DFT results

Calculations on an O atom (bonded to 1 In, 1 Ga and 1 Zn; 3.20 Å from the defect) at an O vacancy (charge +2; the missing O was bonded to 2 Ga and 1 Zn; nearest metals Zn at 2.0 Å, Ga at 2.3 Å, Ga at 2.6 Å, In at 3.0 Å and Ga at 3.7 Å) in amorphous 1:4:1 indium-gallium-zinc oxide with DFT-r2SCAN (remark: such values missed their lab check; a learned potential made the glass; includes a lasting rearrangement of the glass) yield a ¹⁷O QCC (C_Q) of 5.59 MHz and an EFG asymmetry parameter η of 0.75.
Calculations on the exchange reaction ScBr3(g) + SiH(CH3)3(g) → ScHBr2(g) + SiBr(CH3)3(g) with r²SCAN-D4//ωB97X-D3(BJ) (remark: not checked against measurements) yield an enthalpy change from reactants to products at 298 K of 118.5 kJ/mol.
Calculations on an O atom (neighbours Ga at 1.98 Å (which has 4 O), Ga at 2.08 Å (5 O), In at 2.24 Å (5 O), In at 2.29 Å (5 O); 2.19 Å from the defect) at an O vacancy (charge +2; the missing O was bonded to 2 In and 1 Ga; nearest metals In at 2.3 Å, Ga at 2.3 Å, In at 2.4 Å, Ga at 3.2 Å and In at 3.4 Å) in amorphous In-Ga-O with In:Ga = 3:1 with r²SCAN with half a core hole (remark: such values missed their lab check; a learned potential made the glass; includes a lasting rearrangement of the glass) yield an O K-edge absorption onset shift relative to the same atom without the defect of -0.28 eV and an O K-edge XAS centroid shift vs. the same atom in the defect-free structure of -0.48 eV.
Calculations on layered hexagonal (held flat) AlN with Ca on 16.7% of the cation sites and Hf on 16.7% of the cation sites (clamped to the wurtzite phase's (0001) plane at -1% biaxial strain, one quasi-random Al32Ca8Hf8N48 cell) with DFT (LDA) (remark: not checked against measurements) yield an energy referenced to the wurtzite film of 330.8 meV per formula unit.
Calculations on H interstitial in amorphous In-W-Zn-O (In:W:Zn = 3:1:2) (155-atom sample no. 1) with DD-PBE0 + transition-state theory with r²SCAN prefactors (remark: a learned potential made the glass; the activation energy is too high, to judge by measurements on In-Ga-Zn oxides) yield a log10 D (cm²/s) at 100 °C, q = +1 of -15.6, a log10 D (cm²/s) at 200 °C, q = +1 of -12.7, a log10 D (cm²/s) at 300 °C, q = +1 of -10.8 and a log10 D (cm²/s) at 400 °C, q = +1 of -9.6.
With HISS, we obtain for interstitial H near the interface of Al2O3 on Si(001) (0.1 Å into the Si from interface 1, the upper (001) face of Si against Al2O3, bonded to 1 O at charge +1, bonded to 1 Si at charge -1) (remark: one site in one model; shallow levels aren't counted) an equilibrium charge state at EF = E_VBM of Si of 1 e and a q(EF = EC), Si of -1 e.
With LAK on r²SCAN geometries, we obtain for an O vacancy holding one H (charge 0; as H on metal; the missing O was bonded to 1 Ga and 3 Zn; nearest metals Zn at 1.7 Å, Zn at 2.0 Å, Ga at 2.2 Å, Zn at 2.7 Å and Zn at 3.0 Å) in amorphous Ga-Zn-O with Ga:Zn = 1:1 (remark: not checked against measurements; a learned potential made the glass; it may ionize in a larger cell; this form is never the stable one in HSE06) a second-moment width √M2 of the full In, Ga and H ESR hyperfine envelope of 5.4 mT, a standard deviation of the full EPR spectrum due to In, Ga and H hyperfine splittings excluding the largest-contributing nucleus of 4.3 mT and a normalized participation ratio of the spin density (~160-atom cell) of 0.051.
Calculations on a Cl atom (in Cl3Ti; bonded to Ti; Cl-Ti 2.17 Å) of the adsorbed product of the step TiCl4 → TiCl3* + Cl* on clean (100) surface of germanium with p(2×2) ordering of buckled dimers (coverage 0.78 per nm²) with PBEsol ΔSCF on r²SCAN+rVV10 geometries (remark: its lab check passed, but had no case like this; the product may have lower forms; less sure, as electrons probably drifted into a level that the hole pulls down) yield a Cl 2p3/2 core ionization energy (relative to the vacuum level of the surface with no adsorbate, calibrated using one experimental peak) of 203.43 eV.
Calculations on the gas-phase oxygen transfer Pt(PF3)3 + N2O → PtO(PF3)3 + N2 with transition-state theory with Eckart tunneling on PBE0-D3(BJ)//ωB97X-D3(BJ) (remark: the same calculation in ωB97M-V missed its lab check on rates; needs a change of spin, so may be far slower; a path in another spin may be far faster; strong spin-orbit coupling is left out; a far lower saddle may exist) yield a log10(k∞/cm³ molecule⁻¹ s⁻¹) at 100 °C on the triplet surface of -48.9, a log10(k∞/cm³ molecule⁻¹ s⁻¹) at 200 °C on the triplet surface of -41.3, a log10(k∞/cm³ molecule⁻¹ s⁻¹) at 300 °C on the triplet surface of -36.3 and a log10(k∞/cm³ molecule⁻¹ s⁻¹) at 400 °C on the triplet surface of -32.7.
Calculations on the Y_Au defect in AuAl2 [Fm-3m, no. 225] (rich limits set by the pure elements or spontaneous vacancies, ignoring other compounds) with DFT-r2SCAN (remark: not checked against measurements) yield a solution energy of Y under Au-rich conditions, relative to bulk Y of 3.16 eV and a solution energy of Y under Al-rich conditions, relative to bulk Y of 1.71 eV.
With r²SCAN ΔSCF on r²SCAN+rVV10 geometries, we obtain for a Si atom (in C4H12NSi; bonded to 2 H and N, and to O of the surface) of the adsorbed product of the step O-H* + SiH2(NEt2)2 → O-SiH2(NEt2)* + HNEt2 on hydroxylated wurtzite ZnO(10-10), with 3.0 terminal OH, 3.0 bridging OH and 3.0 H2O per nm² (coverage 0.75 per nm²) (remark: its lab check passed, but had no case like this; the product may have lower forms) a Si 2p3/2 core ionization energy (relative to the vacuum level of the surface with no adsorbate, calibrated using one experimental peak) of 105.45 eV.
With DFT-r2SCAN, we obtain for an N dangling bond (backed by three Ga) with added F near the interface of SiO2 on the polar faces of Al0.25Ga0.75N (1.1 Å into the Al0.25Ga0.75N from interface 2, the N face, (000-1), of Al0.25Ga0.75N against SiO2) (remark: one site in one model; a lower structure may be missing; the passivant doesn't stay bonded at the defect; the defect moves or rebonds away from this site; the same calculation in HSE06 missed its lab check) a thermodynamic charge-state transition energy (-1/-2) from the valence band top of Al0.25Ga0.75N of 1.96 eV.
Calculations on zinc segregated at the Ru(0001)∥TiN(001) coincidence interface (substituting on the most open Ru site, one solute atom per 1.01 nm², matched at 16:11 surface cells, rotated by 4.3°, TiN strained by 3.1% and -0.2%) with DFT-r2SCAN (remark: not checked against measurements; an idealized interface, with no sites tried inside the TiN) yield a segregation energy from substitutional solution in bulk ruthenium (negative when the solute is bound) of -0.44 eV.
Calculations on the Cu_Ga defect in Ga3AlP4 [P-43m, no. 215] (an ordered alloy) with DFT-HSE06 (remark: this method missed its lab check on levels) yield a photoluminescence linewidth at 300 K for recombination of a conduction-band electron with the defect in charge state -1 of 0.23 eV.
Calculations on diffusion of the Si self-interstitial along the coincidence interface of tetragonal MoSi2(110) with Ru(0001) (matched at 7:19 surface cells, rotated by 4.2°, Ru strained by 1.6% and 1.3%) with DFT-PBEsol (remark: the same calculation in r2SCAN missed its lab check; an idealized interface; metastable, as the host can rebuild around the defect; the defect probably lies lower away from the interface) yield a migration barrier in the easiest direction minus the bulk's, plus the segregation energy of -2.20 eV.
Calculations on a Ga atom (bonded to 5 O; to 4 O without the defect; 2.32 Å from the defect) at an O vacancy with one H 6.8 Å away (charge +1; as H on metal; the missing O was bonded to 2 In, 1 Ga and 1 Zn; the metals nearest to the vacant site are Zn at 1.9 Å, In at 1.9 Å, Ga at 2.3 Å, In at 2.5 Å and In at 3.4 Å) in amorphous 3:2:1 indium-gallium-zinc oxide with DFT-r2SCAN (remark: not checked against measurements; a learned potential made the glass; includes a lasting rearrangement of the glass; without the cell's charged background, about 0.2 eV higher per unit of positive charge; with the core hole its sign may differ) yield a Ga 1s binding energy shift in the initial-state approximation, relative to the Ga mean in the pristine film of 0.28 eV and a defect-induced initial-state shift in the Ga 1s binding energy of the same atom of 0.42 eV.